crystal	case	functional	remark	result
B interstitial at the coincidence-site interface between Si-terminated CoSi2(111) and Ta-terminated WC-type TaN(0001)	ground-state interstitial site, one solute per 0.86 nm² of interface, 7:12 surface-cell match, rotation angle 10.9°, TaN under -2.2% and -2.2% in-plane strain	r2SCAN	not checked against measurements; an idealized interface, with no sites tried inside the TaN; it's nearly two separate defects in one place	segregation energy from its most stable form, which pushes one Co off its site into an interstice, in bulk CoSi2 (negative if bound) -1.02 eV
interstitial N at the coincidence interface of Si-terminated CoSi2(111) with β-Si3N4(0001)	one impurity atom per 0.49 nm², near-coincidence match of 4:1 surface cells, in-plane rotation 0°, misfit accommodated by straining Si3N4 -1.2% and -1.2%	RPBE	not checked against measurements; an idealized interface, with no sites tried inside the Si3N4; depends on the coverage, as the cell is narrow	segregation energy from its most stable form, which pushes one Co off its site into an interstice, in bulk CoSi2 (negative if bound) (most stable site) -1.68 eV
interstitial N at the coincidence interface of Si-terminated CoSi2(111) with Si-terminated 3C-SiC(111)	one solute atom per 1.10 nm², matched at 9:13 surface cells, rotated by 13.9°, SiC strained by 1.5% and 1.5%	PBEsol	not checked against measurements; an idealized interface, with no sites tried inside the SiC	segregation energy from its most stable form, which pushes one Co off its site into an interstice, in bulk CoSi2 (negative if bound) (most stable site) -1.77 eV